Calculated properties

Compound & Symmetry & Case & Functional & Remark & Result \\
\hline
zinc-blende GaAs & F-43m & S on As's site next to a vacancy of As, net spin 0 μB at charge 0 and 1 μB at charge -1 & HSE06 & the same atoms are lower as another defect; it has rearranged away from the named sites & mass-weighted atomic displacement between the relaxed 0 and -1 charge states 15.59 amu^½ Å; maximum ionic displacement between the 0 and -1 charge states 1.51 Å \\
protolytic elimination of HCl from WOCl4 + CH3SH to form WO(CH3S)Cl3 in the gas phase & - & - & PW6B95-D3(BJ)//ωB97X-D3(BJ) & the same calculation in ωB97M-V missed its lab check on activation energies & enthalpy barrier at 298 K with respect to the free reactants on the singlet potential energy surface 11.9 kJ mol⁻¹ \\
zinc-blende ZnS & F-43m & interstitial H, in the growth that favours it most, with chemical potentials relative to the elements of -0.71 eV for H & r²SCAN with HSE06 band edges & not checked against measurements & formation energy E_f of the defect with charge +1 for a Fermi level at the top of the valence band 0.45 eV; formation energy E_f of the defect with charge 0 for a Fermi level at the top of the valence band 3.04 eV; formation energy E_f of the defect with charge -1 for a Fermi level at the top of the valence band 4.76 eV; formation energy ΔE_f with the Fermi level at the center of the bandgap 2.14 eV \\
amorphous oxide with a metal composition of In:Ga:Zn = 1:3:2 & - & In atom (with a share of the trapped electrons; neighbours O at 2.07, 2.13 and 2.18 Å; nearest metal Zn at 2.80 Å; 1.58 Å from the defect) at an O vacancy (charge 0; the missing O was bonded to 1 In, 2 Ga and 1 Zn; nearest metals In at 1.6 Å, Ga at 2.0 Å, Zn at 2.1 Å, Ga at 2.2 Å and Zn at 3.6 Å) & r2SCAN & such values missed their lab check, which had only other elements; a learned potential made the glass & ¹¹⁵In quadrupole coupling C_Q (eQV_zz/h) -267 MHz; η_Q 0.54 \\
bare Al(111) & - & Si atom (in Cl3Si; bonded to 3 Cl, and to Al of the surface) of the adsorbed product of the step SiCl4 → SiCl3* + Cl*, coverage 0.91 per nm² & r²SCAN on r²SCAN+rVV10 geometries & the product may have lower forms & initial-state Bader charge of Si (no core hole) 1.54 e; QTAIM charge of Si in the presence of the core hole, including the hole's charge 1.14 e; number of electrons gained by the adsorbate on core-hole formation from Bader analysis, which overestimates the charge transfer 0.62 \\
beta-Ga2O3 & C2/m, monoclinic & defect pair of sulfur replacing oxygen and lithium replacing gallium (S_O–Li_Ga), charge 0, on the Ga site with 4 O at 1.84 to 1.87 Å and the O site with 3 Ga at 1.84 to 1.94 Å, atom: S with 1 O at 1.73 Å, 2 Ga at 2.29 to 2.52 Å and 1 Li at 2.52 Å, part of the defect & r²SCAN ΔSCF & such values missed their lab check, which had only other elements & S 2p binding energy minus that of sulfur substituting for oxygen in charge state 0 1.30 eV; initial-state component of the S 2p XPS chemical shift, referenced to sulfur substituting for oxygen in the 0 charge state 1.24 eV; final-state relaxation contribution to the S 2p BE shift (reference: S on the O sublattice at charge 0) 0.06 eV \\
monoclinic ZrO2 & P21/c & Nb on Zr's site, net spin 1 μB at charge 0 and 2 μB at charge -1 & r²SCAN + one-dimensional multiphonon theory with HSE06 coupling & from an extrapolated curve; such values missed their lab check badly, and real capture can be far faster & electron-capture cross section of the 0 charge state at 300 K, direct multiphonon process 2.5e-15 cm² \\
SiO2(10-10) (α-quartz) hydroxylated with 7.6 vicinal silanols per nm² & - & surface O atom (bonded to H and Si, and to Zr of the adsorbate; donating an H bond to O; level with the adsorbate-free surface's top heavy atom) beside intact adsorbed ZrCl4, coverage = 0.76/nm2 & r²SCAN on r²SCAN+rVV10 geometries & - & initial-state Bader charge of O (no core hole) -1.53 e; QTAIM charge of O in the presence of the core hole, including the hole's charge -0.91 e \\
amorphous gallium zinc oxide with an atomic Ga:Zn ratio of 1:2 & - & Zn atom (bonded to 4 O; 2.76 Å from the defect) at an O vacancy (charge +2; the missing O was bonded to 1 Ga and 3 Zn; nearest metals Zn at 2.5 Å, Zn at 2.7 Å, Zn at 2.8 Å, Zn at 2.9 Å and Ga at 3.0 Å) & HSE06 on r²SCAN geometries & such values missed their lab check; a learned potential made the glass; includes a lasting rearrangement of the glass & ⁶⁷Zn C_Q 37.0 MHz \\
wurtzite AlN & P63mc, hexagonal & palladium replacing aluminum (Pd_Al), total magnetic moment 1 μB for q = +2 and 2 μB for q = +1 & HISS & this method missed its lab check & (+1/+2) level relative to the valence band maximum 0.39 eV; (+1/+2) level's depth below the conduction band minimum 6.23 eV \\
Si–N bond scission by aqueous HF/H3PO4 in the SiN_x model cluster Si(NHSiH3)2(NH2)-NH2 & - & 3 extra explicit H2O, [preassociated etchant] = 1 M, associative mechanism & ωB97M-V/SMD//B3LYP-D4 & this method missed its lab check & ΔG_RC relative to isolated reactants (T = 25 °C) -2.6 kJ mol⁻¹; G_rel of the 1st TS (forming Si–F bond, 25 °C, zero at separated reactants) 6.8 kJ mol⁻¹; Gibbs free energy of the intermediate (adduct) relative to the separated reactants at 25 °C -75.7 kJ mol⁻¹; free energy of the second transition state (Si–N bond breaking) relative to the isolated reactants at 25 °C -38.4 kJ mol⁻¹; ΔG of the product complex vs. separated reactants (25 °C) -85.8 kJ mol⁻¹ \\
amorphous Ga-Zn oxide (Ga:Zn = 5:1) & - & Ga atom (with a share of the trapped electrons; neighbours O at 1.89, 1.94 and 2.00 Å; nearest metal Ga at 2.41 Å; 2.54 Å from the defect) at interstitial H (charge -1; as a hydroxyl; nearest metals Zn at 2.5 Å, Ga at 2.5 Å, Ga at 2.6 Å, Ga at 2.6 Å and Ga at 2.8 Å) & r2SCAN & not checked against measurements; a learned potential made the glass; metals trap two of the electrons; without the cell's charged background, about 0.2 eV higher per unit of positive charge; with the core hole its sign may differ & initial-state gallium 1s core-electron binding energy minus its mean value in the film without defects 0.31 eV; initial-state chemical shift of the Ga 1s XPS binding energy from the same atom's defect-free value 0.23 eV \\
rocksalt-structured Zn0.67Mg0.33O with substitutional Si (2.08% of cation sites) and charge-compensating cation vacancies (2.08% of cation sites) & - & fully relaxed, single Zn30Mg16SiO48 SQS & r²SCAN+rVV10 & - & effective CN of Zn 5.9; average bond length of Zn 2.120 Å; effective CN of Mg 5.9; average bond length of Mg 2.097 Å; effective CN of Si 5.8; average bond length of Si 1.826 Å \\
non-crystalline HfO2 layer over a non-crystalline InGaZnO4 underlayer & - & O atom (bonded to 1 Zn at 1.91 Å and 2 In at 2.04 to 2.14 Å; 5.2 Å from the defect's centre; 5.3 Å into the amorphous InGaZnO4 from the interface) at a Ga vacancy with added 2 H (charge +2; spin moment 1 μB; 2.3 Å into the amorphous InGaZnO4 from the interface) in a stack & PBEsol ΔSCF on HSE06 geometries & atoms' shifts narrowly missed their lab check; one small model of the interface; includes a wider rearrangement of the stack; atoms move off their sites & O 1s initial-state shift referenced to the same atom without the defect 0.03 eV; final-state contribution to the O 1s core-level shift relative to the same atom without the defect -0.02 eV \\
amorphous In-Ga oxide (In:Ga = 1:5) & - & O atom (bonded to 3 Ga; 3.66 Å from the defect) at interstitial H (charge -1; as a hydroxyl; nearest metals Ga at 2.6 Å, In at 2.7 Å, Ga at 2.8 Å, Ga at 3.1 Å and Ga at 3.2 Å) & HSE06 on r²SCAN geometries & such values missed their lab check; a learned potential made the glass; metals trap two of the electrons, and in HSE06 such forms are almost never as stable as charge +1; includes a lasting rearrangement of the glass & C_Q (e²qQ/h) of ¹⁷O 5.64 MHz \\
cubic BAs & F-43m, cubic & chromium replacing boron (Cr_B), total magnetic moment 2 μB for q = +1 and 3 μB for q = 0 & DD-r²SCAN & may be a broken-symmetry spin state; such barriers missed their lab check, and real ones can be far lower & ΔE_b for e⁻ capture (Marcus), initial charge state +1 2.18 eV; Marcus barrier height for hole trapping at the defect with charge 0 0.04 eV \\
HfO2:(Sc,V) in the polar Pca2₁ phase, on 9.38% and 9.38% of cation sites respectively & - & cell relaxed to zero stress, single Hf26Sc3V3O64 SQS, all units switched together via the tetragonal structure & PBEsol & the same calculation in r2SCAN+rVV10 missed its lab check; the tetragonal structure is distorted; real films switch at far lower fields & forward intrinsic coercive field (maximum-slope estimate from the switching path) 35.5 MV/cm; intrinsic switching field from the maximum slope of the energy path, backward 30.1 MV/cm \\
the reaction SiH2Cl2* → SiHCl2* + H* on Si-terminated PtSi(011) (axes b < a < c) precovered with 15.8 Si per nm² & - & 1.58 nm² cell & r²SCAN+rVV10//rev-vdW-DF2 & the same calculation in rev-vdW-DF2 missed its lab check on clean surfaces' barriers; the search may have missed a lower arrangement of the layer & activation energy (E_a) relative to the adsorbed reactant state 0.67 eV; E_TS − E(gas-phase reactant) 0.24 eV \\
OH-terminated amorphous InGaZnO4 (6.9 OH nm⁻²) & - & N atom (in C12H33HfN4; bonded to 2 C and Hf, and to Ga of the surface) of reacted Hf(NEtMe)4 (turned into C12H33HfN4 (with H from the slab, on Ga and O)), coverage = 0.43/nm2 & r²SCAN ΔSCF on r²SCAN+rVV10 geometries & not checked against measurements; one small patch, and a learned potential made the glass; the surface is metastable, as it has a lower form; other products may be lower & N 1s CLS (reference: N bound to 2 C and 1 Hf in gas-phase TEMAHf) 0.42 eV; initial-state N 1s binding energy shift with respect to N bound to 2 C and Hf in gaseous TEMAH 1.30 eV; contribution of final-state effects to the N 1s XPS shift relative to nitrogen bonded to 2 C and Hf in gaseous tetrakis(ethylmethylamido)hafnium -0.88 eV \\
O interstitial (O_i) near the interface, m-ZrO2(001) on a-SiO2 & - & 2.4 Å into the monoclinic ZrO2 from interface 1, bonded to 1 O at charge +2, bonded to 1 Si + 1 Zr at charge -2 & HSE06 & one site in one model; a metastable level; the defect moves or rebonds away from this site; this method missed its lab check; includes rebonding & vertical -1→0 transition level above the VBM of monoclinic ZrO2 0.18 eV; E_relax after vertical transition (-1 → 0) 2.31 eV; ΔQ between the relaxed geometries of charge states 0 and -1 7.6 amu^½ Å \\
HfZrO4 & Pc & C on O's site next to Si on Hf's site, polar orthorhombic phase, Hf and Zr in alternate (001) planes, charge -1, spin 1/2, on the O site with 2 Hf and 2 Zr at a mean 2.19 Å, about C1 symmetry, nucleus: O with 2 Zr at 2.12 to 2.26 Å and 2 Hf at 2.15 to 2.29 Å, 2.79 Å from the atom with the most spin & DD-PBE0 on HSE06 geometries & this charge is never the stable one & isotropic part of the ¹⁷O hyperfine tensor -8.95 MHz; anisotropic part b of the ¹⁷O hyperfine interaction (A∥ = a_iso + 2b) -3.93 MHz; ¹⁷O quadrupole coupling constant -1.04 MHz; local spin population from Voronoi analysis 0.029 electrons \\
IrSi & Pnma & Au migration by the vacancy mechanism, on Ir's site, paired with a vacancy of Ir, axes b < a < c & RPBE on r²SCAN geometries & not checked against measurements; an upper bound; activation energies built on it missed their lab check & activation energy for migration in the [010] direction 2.83 eV; upper-bound migration barrier for diffusion in the (001) plane 3.01 eV; upper limit on the migration energy for diffusion in all three dimensions 3.03 eV; peak energy of the highest impurity–vacancy exchange step, measured from the most strongly bound impurity–vacancy pair 2.51 eV \\
alpha-Al2O3 & R-3c & Sc on Al's site, charge -1, spin 1/2, about C1 symmetry & DD-PBE0 on HSE06 geometries & - & net spin magnetization summed over all Al sites 0.04 electrons; net spin magnetization summed over all O sites 0.21 electrons; net spin magnetization summed over all Sc sites 0.74 electrons \\
the reaction Hf(NH2)I4* → HfI4* + NH2* on Hf/N-terminated HfN(100) & - & - & RPBE//rev-vdW-DF2 & - & activation energy (E_a) relative to the adsorbed reactant state 1.06 eV \\